{"compound": "CoCu7", "space_group": "Fmmm", "method": "LDA", "remark": "doubtful: it includes the strain energy of another functional's geometry", "E_form [eV atom⁻¹]": 0.10}
{"compound": "CsNaAu₂F₈", "space_group": "#44", "method": "GGA-PBEsol", "remark": "doubtful", "conduction-band effective mass [m_e]": 2.07}
{"compound": "Ag₅Al", "space_group": "#123", "system": "1.5 GPa", "method": "HSE06", "remark": "without LO-TO splitting", "highest optical phonon frequency at Γ [cm⁻¹]": 238}
{"compound": "CaIrRuGe2", "space_group": "I-4m2", "method": "optB88-vdW", "density of states within about 0.2 eV of the Fermi energy [states/eV per atom]": 0.506}